Calculated properties

PET-MAD-S 1.6 (machine-learned potential) run on InTiPt6 in P4/mmm finished: compression modulus = 180 GPa
r²SCAN run on Li2MnSnSe4 in I-4, +3% biaxial strain in the (110) plane finished: total magnetic moment per atom = 0.00 μB per atom
r²SCAN run on K2NaLaF6 in I4/m, +1.5% biaxial strain in the (001) plane (remark: doubtful) finished: m_h* (harmonic average over directions) = 4.424 m0
r²SCAN run on Ca3Mn2N4 in C2/m, spins ferromagnetic (remark: doubtful: it includes the strain energy of another functional's geometry) finished: ΔH_f = -0.81 eV per atom
r2SCAN+D3(BJ) run on W2SnS6 in P3m1, -1% biaxial strain in the (0001) plane finished: cell volume per atom = 19.1 Å^3/atom
GW (G0W0 from HSE06) run on Ga4AlBAs6 in P3m1 finished: calculated bandgap energy = 0.92 eV
r²SCAN run on PbSn2HgTe4 in Imma, Imma order with 46% unlike pairs finished: ρ_calc = 7.515 g cm⁻³, average distance from each atom to its closest neighbor = 3.150 angstrom, unit-cell edge length a = 8.898 angstrom, lattice parameter b = 8.995 angstrom, cell parameter along the c axis = 12.76 angstrom
PBEsol+SOC run on NaHoO2 in R-3m finished: total magnetic moment per atom = 0.97 μB per atom
PBEsol+D3 run on C22H32O4 in P-1 finished: CBM effective mass = 1.09 m0
LDA run on Nb4MoSi3C8 in P3m1, +1.6% biaxial strain in the (0001) plane (remark: doubtful: the average over energy may be far from the value at the Fermi level itself, and can even change the other way) finished: electronic density of states near the Fermi level (within about 0.4 eV) = 0.475 states/eV per atom
SCAN+rVV10 run on RbReF6 in Fm-3m (remark: doubtful: the average over energy may be far from the value at the Fermi level itself, and can even change the other way) finished: electronic density of states near the Fermi level (within about 0.2 eV) = 1.030 states/eV per atom
HSE06 run on LaAsO4 in I41/amd, on the lattice of LaVO4 finished: compression modulus = 105 GPa
PET-OMat-S (machine-learned potential) run on Na3BrI2 in Cm, P1 order finished: polycrystalline shear modulus in the Voigt-Reuss-Hill approximation = 2.10 GPa, modulus of elasticity (Hill average) = 5.95 GPa, max. Γ phonon freq. (computed cell) = 166.1 cm^-1, energy difference ΔE with respect to the Imm2 ordered configuration = 1.675 meV per atom, VRH Poisson's ratio = 0.414, longitudinal sound velocity v_l (polycrystalline) = 2.344 km/s
r²SCAN run on MgV5O12 in C2, +2% uniaxial strain along [100] finished: cell volume per atom = 13.4 Å^3/atom
r²SCAN run on Sc6ZnHgN2 in R32 finished: ρ_calc = 5.449 g cm⁻³, average distance from each atom to its closest neighbor = 2.355 angstrom, unit-cell edge length a = 6.239 angstrom, cell parameter along the c axis = 15.29 angstrom, average of the 3 shortest interatomic distances from the Hg site = 2.925 angstrom
r²SCAN run on Au3Mg4 in I4/mmm finished: cell volume per atom = 17.9 Å^3/atom
LDA run on TaIrCo4 in F-43m, +1.5% biaxial strain in the (001) plane, other dimensions held finished: electronic density of states near the Fermi level (within about 0.2 eV) = 1.785 states/eV per atom, spin polarisation near the Fermi level = -50.70 %, highest spin moment of any atom = 1.004 μB
rVV10 run on C14H4Cl6N4 in P-1 finished: polycrystalline shear modulus in the Voigt-Reuss-Hill approximation = 7.88 GPa, modulus of elasticity (Hill average) = 20.46 GPa, VRH Poisson's ratio = 0.298
r²SCAN run on NpNi2 in R-3m, +0.5% uniaxial strain along [0001] finished: electronic density of states near the Fermi level (within about 0.4 eV) = 1.143 states/eV per atom, strain energy per atom = 0.204 meV per atom, uniaxial stress σ (positive in tension) = 0.913 GPa
PBE0+SOC run on Li2SiSeO6 in R3 finished: c33 = 121.9 GPa, c44 = 17.41 GPa, VRH Poisson's ratio = 0.275
TPSS run on Rh7Al in Fm-3m, -1.5% biaxial strain in the (001) plane finished: electronic density of states near the Fermi level (within about 0.2 eV) = 0.969 states/eV per atom
PET-OMat-S (machine-learned potential) run on Nb4CrMoB4 in P4/m finished: ΔH_f = -0.62 eV per atom
WC run on YC in Cmcm, on the lattice of YB finished: calculated bandgap energy = 0.00 eV
HISS+SOC run on ordered Ba0.5Sr0.5ZrO3 in R3m finished: calculated bandgap energy = 5.68 eV
r²SCAN run on Sr2ZrBiO6 in P21/c, +1.5% uniaxial strain along [010] finished: unit-cell edge length a = 5.843 angstrom, lattice parameter b = 6.090 angstrom, cell parameter along the c axis = 10.19 angstrom, ρ_calc = 6.389 g cm⁻³, average distance from each atom to its closest neighbor = 2.197 angstrom, d_min(Sr–first shell) = 2.507 angstrom
WC run on CaAgAs in P-62m finished: calculated bandgap energy = 0.00 eV
r²SCAN run on SrCa3Co2Ag2N2 in Fmmm finished: cell volume per atom = 18.7 Å^3/atom
rVV10 run on C8H26Al2N4 in P-1, at 6 GPa finished: cell volume per atom = 6.5 Å^3/atom
vdW-DF3-opt1 run on YPdAl5 in P4/mmm finished: ΔH_f = -0.55 eV per atom
r²SCAN run on Cr2Ir2Co2GaSi in P-4m2 finished: total magnetic moment per atom = 0.88 μB per atom
HSE06+D3 run on In2GaTeSe2 in Cm, -3% uniaxial strain along [100], other dimensions held finished: average distance from each atom to its closest neighbor = 2.606 angstrom, d_min(Te–first shell) = 2.627 angstrom, d_max from Te to its first coordination shell = 2.791 angstrom
PET-OMat-S (machine-learned potential) run on AlAs in Pa-3, on the lattice of GaAs finished: polycrystalline shear modulus in the Voigt-Reuss-Hill approximation = 36.40 GPa, modulus of elasticity (Hill average) = 90.89 GPa, c11 = 108.7 GPa, c12 = 36.02 GPa, c44 = 36.44 GPa, VRH Poisson's ratio = 0.249; vs lab value: unstrained AlAs (F-43m): shear modulus = 42.4 GPa, Young's modulus = 116 GPa; unstrained AlAs (zincblende, F-43m): Poisson's ratio = 0.26